DFT results

HSE06 hybrid DFT predicts that ScAgAl (Amm2, no. 38) has a calculated band gap of 0.00 eV.